With r2SCAN, we obtain for LaZrIr (P4/nmm) a mean atomic volume of 24.9 Å3/atom.